Simulation summary

Crystal	Space group	Theory	Remark	Magnetic moment [μB/atom]
Th2CsAs2P	#156	r2SCAN+rVV10	-	0.00
Li2SbAsO4F4	#2	r2SCAN+rVV10	-	0.00
Ac3GeN	Pm-3m	r2SCAN meta-GGA	-	0.00
LaPb2Cl2F5	#63	r2SCAN+rVV10	-	0.00
Mg2AlSiSe4	P-3m1	HSE06 hybrid DFT	-	0.00
SnIn2Ni2	#164	r2SCAN meta-GGA	-	0.00
Ti2IrSn	I4/mmm	DFT (PBEsol)	-	0.00
GaMo2B2	#127	r2SCAN meta-GGA	-	0.00
Li3Mn4O8	P43212	r2SCAN+U	-	0.00
Cd2RaAs2	#62	r2SCAN+rVV10	-	0.00
LiSbO3	#148	r2SCAN meta-GGA	-	0.00
Au2BaO4	#65	HSE06 hybrid DFT	-	0.00
In2Mg4N	#65	r2SCAN meta-GGA	-	0.00
Ta7Ag8TeF48	#38	r2SCAN meta-GGA	the magnetic order is undecided	0.02
CsSc4N2Te3	P4/mmm	r2SCAN meta-GGA	-	0.00
Al5Sc16N12	#51	r2SCAN meta-GGA	-	0.00